formula, space group, theory, remark, result
HfTiRuZn, I4/mmm, HSE, -, C33 206.1 GPa; C44 85.08 GPa; isotropic Poisson ratio (VRH) 0.277; longitudinal sound speed in the polycrystalline material 5.220 km s⁻¹; polycrystalline transverse sound velocity 2.901 km s⁻¹; Debye temperature ΘD from the average sound velocity 380.1 K
Nb₂ZrTiN₄, "P3m1, #156", GGA-PBEsol, -, C33 603.4 GPa; C44 123.0 GPa; isotropic Poisson ratio (VRH) 0.276; longitudinal sound speed in the polycrystalline material 8.303 km s⁻¹; polycrystalline transverse sound velocity 4.621 km s⁻¹; Debye temperature ΘD from the average sound velocity 700.1 K
InAlSe₂, "I4/mcm, #140", HSE, -, C33 89.49 GPa; C44 23.89 GPa; highest zone-center phonon frequency of the computed cell 441.1 cm⁻¹; isotropic Poisson ratio (VRH) 0.203; longitudinal sound speed in the polycrystalline material 3.581 km s⁻¹; polycrystalline transverse sound velocity 2.186 km s⁻¹
FePtNi₂N, "P4/mmm, #123", GGA-PBEsol, not the ground state, C33 387.8 GPa; C44 81.69 GPa; highest zone-center phonon frequency of the computed cell 645.0 cm⁻¹; largest on-site spin moment 2.477 Bohr magnetons; isotropic Poisson ratio (VRH) 0.347; longitudinal sound speed in the polycrystalline material 5.544 km s⁻¹
PbZrP₂O₈, "P-3m1, #164", LDA, -, C33 113.8 GPa; C44 47.77 GPa; isotropic Poisson ratio (VRH) 0.309; longitudinal sound speed in the polycrystalline material 5.361 km s⁻¹; polycrystalline transverse sound velocity 2.816 km s⁻¹; Debye temperature ΘD from the average sound velocity 392.1 K
W₂RuPt, "P4/mmm, #123", GGA-PBEsol, -, C33 552.8 GPa; C44 225.7 GPa; free-carrier plasma energy averaged over all directions 6.352 eV; ωp (basal plane) 6.486 eV; Drude ħω_p (c-axis component) 6.076 eV; direction-averaged ρλ 8.653 10⁻¹⁶ Ω m²
SnPt₃S₈, "P-3m1, #164", rVV10, -, C33 34.50 GPa; C44 17.60 GPa; isotropic Poisson ratio (VRH) 0.248
YHfSb, "P4/nmm, #129", GGA-PBEsol, -, C33 172.8 GPa; C44 46.43 GPa; free-carrier plasma energy averaged over all directions 3.429 eV; ωp (basal plane) 3.928 eV; Drude ħω_p (c-axis component) 2.101 eV; direction-averaged ρλ 15.81 10⁻¹⁶ Ω m²
BaAgSn, "P-6m2, #187", HSE, -, C33 33.82 GPa; C44 24.58 GPa; isotropic Poisson ratio (VRH) 0.238; longitudinal sound speed in the polycrystalline material 3.188 km s⁻¹; polycrystalline transverse sound velocity 1.869 km s⁻¹; Debye temperature ΘD from the average sound velocity 196.2 K
LaAlIn₂O₆, "R-3, #148", GGA-PBEsol, -, C33 203.5 GPa; C44 46.81 GPa; isotropic Poisson ratio (VRH) 0.297; longitudinal sound speed in the polycrystalline material 6.017 km s⁻¹; polycrystalline transverse sound velocity 3.235 km s⁻¹; Debye temperature ΘD from the average sound velocity 448.3 K
LaTaN₂S, "P4mm, #99", GGA-PBEsol, -, C33 118.5 GPa; C44 30.21 GPa; isotropic Poisson ratio (VRH) 0.311; longitudinal sound speed in the polycrystalline material 4.986 km s⁻¹; polycrystalline transverse sound velocity 2.613 km s⁻¹; Debye temperature ΘD from the average sound velocity 334.9 K
Rb₃AsO₄, "P6₃, #173", r²SCAN, -, C33 17.38 GPa; C44 6.92 GPa; isotropic Poisson ratio (VRH) 0.349; longitudinal sound speed in the polycrystalline material 1.980 km s⁻¹; polycrystalline transverse sound velocity 0.954 km s⁻¹; Debye temperature ΘD from the average sound velocity 107.4 K
SrAg2S2, I4/mmm, GGA-PBEsol, -, C33 115.3 GPa; C44 7.55 GPa; isotropic Poisson ratio (VRH) 0.373; longitudinal sound speed in the polycrystalline material 3.989 km s⁻¹; polycrystalline transverse sound velocity 1.793 km s⁻¹; Debye temperature ΘD from the average sound velocity 220.1 K
Ti6HfSiC4, P-6m2, GGA-PBEsol, -, C33 299.5 GPa; C44 90.57 GPa; isotropic Poisson ratio (VRH) 0.237; longitudinal sound speed in the polycrystalline material 7.299 km s⁻¹; polycrystalline transverse sound velocity 4.284 km s⁻¹; Debye temperature ΘD from the average sound velocity 608.9 K
Zr₃W₃Ge₂Si, "P-62m, #189", HSE, -, C33 258.6 GPa; C44 118.1 GPa; isotropic Poisson ratio (VRH) 0.300; longitudinal sound speed in the polycrystalline material 5.343 km s⁻¹; polycrystalline transverse sound velocity 2.857 km s⁻¹; Debye temperature ΘD from the average sound velocity 369.3 K
SrLaAg₂Sn₂, "P-3m1, #164", GGA-PBEsol, -, C33 52.02 GPa; C44 27.14 GPa; isotropic Poisson ratio (VRH) 0.254; longitudinal sound speed in the polycrystalline material 3.568 km s⁻¹; polycrystalline transverse sound velocity 2.050 km s⁻¹; Debye temperature ΘD from the average sound velocity 227.3 K
Ta4ZnC2P, P-6m2, HSE, -, C33 333.7 GPa; C44 161.4 GPa; isotropic Poisson ratio (VRH) 0.215; longitudinal sound speed in the polycrystalline material 5.628 km s⁻¹; polycrystalline transverse sound velocity 3.392 km s⁻¹; Debye temperature ΘD from the average sound velocity 464.7 K
MgZn4O5, R-3m, GGA-PBEsol, -, C33 307.4 GPa; C44 64.85 GPa; isotropic Poisson ratio (VRH) 0.318; longitudinal sound speed in the polycrystalline material 6.671 km s⁻¹; polycrystalline transverse sound velocity 3.450 km s⁻¹; Debye temperature ΘD from the average sound velocity 540.5 K
CuNiSb, "P4/nmm, #129", GGA-PBEsol, -, C33 230.1 GPa; C44 39.55 GPa; free-carrier plasma energy averaged over all directions 5.742 eV; ωp (basal plane) 5.752 eV; Drude ħω_p (c-axis component) 5.721 eV; direction-averaged ρλ 8.841 10⁻¹⁶ Ω m²
BaRu2Sn2, I4/mmm, GGA-PBEsol, -, C33 93.63 GPa; C44 30.43 GPa; isotropic Poisson ratio (VRH) 0.298; longitudinal sound speed in the polycrystalline material 3.873 km s⁻¹; polycrystalline transverse sound velocity 2.076 km s⁻¹; Debye temperature ΘD from the average sound velocity 241.2 K
TiZrTaS6, P3m1, rVV10, -, C33 50.00 GPa; C44 12.63 GPa; isotropic Poisson ratio (VRH) 0.237
NbTa₂C₂, "R-3m, #166", HSE, -, C33 540.7 GPa; C44 183.8 GPa; isotropic Poisson ratio (VRH) 0.231; longitudinal sound speed in the polycrystalline material 6.580 km s⁻¹; polycrystalline transverse sound velocity 3.890 km s⁻¹; Debye temperature ΘD from the average sound velocity 550.5 K
BiInO₂S, "P4mm, #99", BEEF-vdW, -, C33 117.3 GPa; C44 5.80 GPa; isotropic Poisson ratio (VRH) 0.379; longitudinal sound speed in the polycrystalline material 3.988 km s⁻¹; polycrystalline transverse sound velocity 1.759 km s⁻¹; Debye temperature ΘD from the average sound velocity 220.6 K
La₂CoGa, "R3m, #160", GGA-PBEsol, -, C33 25.79 GPa; C44 30.13 GPa; isotropic Poisson ratio (VRH) 0.311; longitudinal sound speed in the polycrystalline material 2.804 km s⁻¹; polycrystalline transverse sound velocity 1.468 km s⁻¹; Debye temperature ΘD from the average sound velocity 172.2 K
Nb₂AuC, "P6₃/mmc, #194", GGA-PBEsol, -, C33 342.6 GPa; C44 73.82 GPa; isotropic Poisson ratio (VRH) 0.322; longitudinal sound speed in the polycrystalline material 5.418 km s⁻¹; polycrystalline transverse sound velocity 2.778 km s⁻¹; Debye temperature ΘD from the average sound velocity 378.8 K
SrNiZnAl₂, "I4mm, #107", HSE, -, C33 92.32 GPa; C44 39.00 GPa; isotropic Poisson ratio (VRH) 0.293; longitudinal sound speed in the polycrystalline material 4.803 km s⁻¹; polycrystalline transverse sound velocity 2.600 km s⁻¹; Debye temperature ΘD from the average sound velocity 320.4 K
GaAl2B2As5, R3m, GGA-PBEsol, -, C33 203.9 GPa; C44 43.52 GPa; isotropic Poisson ratio (VRH) 0.248; empirically predicted hardness HV 7.863 GPa; longitudinal sound speed in the polycrystalline material 5.846 km s⁻¹; polycrystalline transverse sound velocity 3.382 km s⁻¹
ZrNbSn₂Sb₂, "P4mm, #99", GGA-PBEsol, -, C33 225.1 GPa; C44 61.14 GPa; isotropic Poisson ratio (VRH) 0.234; longitudinal sound speed in the polycrystalline material 4.908 km s⁻¹; polycrystalline transverse sound velocity 2.894 km s⁻¹; Debye temperature ΘD from the average sound velocity 339.2 K
SrMgZnSi₂, "I-4m2, #119", HSE12s, -, C33 125.3 GPa; C44 51.85 GPa; isotropic Poisson ratio (VRH) 0.196; longitudinal sound speed in the polycrystalline material 5.742 km s⁻¹; polycrystalline transverse sound velocity 3.529 km s⁻¹; Debye temperature ΘD from the average sound velocity 421.0 K
HfTiCu₄Al₂, "P-6m2, #187", GGA-PBEsol, -, C33 277.1 GPa; C44 72.64 GPa; isotropic Poisson ratio (VRH) 0.271; longitudinal sound speed in the polycrystalline material 5.664 km s⁻¹; polycrystalline transverse sound velocity 3.175 km s⁻¹; Debye temperature ΘD from the average sound velocity 434.1 K
TaReS₃Te, "P3m1, #156", rVV10, -, C33 59.06 GPa; C44 8.90 GPa; largest on-site spin moment 0.168 Bohr magnetons; isotropic Poisson ratio (VRH) 0.334
Sn₂CSi₅, "P-42m, #111", HISS, -, C33 175.2 GPa; C44 79.91 GPa; isotropic Poisson ratio (VRH) 0.232; empirically predicted hardness HV 9.801 GPa; longitudinal sound speed in the polycrystalline material 6.750 km s⁻¹; polycrystalline transverse sound velocity 3.990 km s⁻¹